{"formula": "monoclinic iron germanide (Fe₅Ge₂)", "sg": "C2/m", "xc": "DFT (r2SCAN)", "μ_Ge [Bohr magnetons]": -0.07}
{"formula": "cubic intermetallic TaFe₅", "sg": "F4̄3m", "xc": "DFT (r2SCAN)", "μ_Ta [Bohr magnetons]": -0.66}